At the r2SCAN meta-GGA level, cobalt-site palladium in skutterudite cobalt triantimonide (1 in 8) (remark: doubtful: the moment doesn't fit the electron count, so bands are partly filled on this k-mesh) shows a net spin magnetisation per cell of 0.501 μ_B and a maximum atom-resolved spin moment of 0.161 μ_B.

According to DFT-LDA, the MnBaGe (100) surface (space group P4/nmm) (5.9 Å film) (remark: doubtful: this method may have relaxed the cell to another structure than the given one) has a D(E) averaged from about 0.2 eV below to about 0.2 eV above E_F of 0.945 states/eV per atom, a spin polarization near the Fermi level of 0.94 % and a maximum atom-resolved spin moment of 1.751 μ_B.

According to PBE+D3, tellurium-site iodine (site 2 of 3) in Zn4Hg2Se3Te3 (space group P3m1) (1 in 9) (remark: doubtful: it includes the strain energy of another functional's geometry) has a substitution energy E_sub of 0.39 eV.

At the DFT (PBE) level, MgSiO3 (space group R32) shows an arithmetic mean of the Voigt and Reuss shear moduli of 121.1 GPa, a Young's modulus (Voigt–Reuss–Hill average) of 303.0 GPa, a stiffness matrix element C11 of 358.0 GPa, a stiffness matrix element C12 of 144.2 GPa, a stiffness matrix element C13 of 95.68 GPa and a stiffness matrix element C33 of 438.7 GPa. When MgSiO3 (bridgmanite (perovskite)) is measured, the shear modulus is 175 GPa (polycrystal, 298 K, Brillouin scattering). When MgSiO3 (phase not stated) is measured, the Young's modulus is 90 GPa (ceramic).

According to DFT-LDA, the (100) surface of In3As2Sb (space group I-4m2) (4.4 Å film) (remark: doubtful: it includes the strain energy of another functional's geometry) has a surface energy per unit area of 0.50 J m-2.

According to HSE06+D3(BJ), the AlInS3 (11-20) surface (space group R3c) (12.7 Å film) has an EA of 4.58 eV.

According to rev-vdW-DF2, a neutral tungsten antisite on the selenium site (site 1 of 4) in MoW2TaSe8 (space group Pmm2) (24-atom cell, from the pure elements) has a defect formation energy of 4.26 eV.

At the DFT (PBEsol) level, a neutral platinum monovacancy in L10 PdPt (space group P4/mmm) (under -0.5% of biaxial strain in the (001) plane, 32-atom cell, Pd-rich) shows a defect formation energy of 1.47 eV.

According to r2SCAN meta-GGA, the In3PAsSb (010) surface (space group Cm) (4.4 Å film) has an EA of 3.52 eV.

At the DFT (PBEsol) level, TaNb2C3 (space group Immm) shows a crystal density of 10.14 g/cm3, a mean NN distance of 2.217 Å, an a-axis length of 3.143 Å, a b-axis length of 4.448 Å, a length of lattice vector c of 9.433 Å and a mean nearest-neighbour (NN) distance of tantalum for a coordination number of 6 of 2.215 Å.

At the PET-OMat-S+D3(BJ) (machine-learned potential) level, a freestanding sheet of PtS2 (platinum disulfide) (space group P-3m1) (4 layers) shows a cleavage energy E_cl of 0.64 J m-2.

According to HSE03, the (100) surface plane of NaBiS2 (sodium bismuth sulfide) (space group Fdd2) (8.1 Å film) has an ionization potential (IP) of 5.26 eV.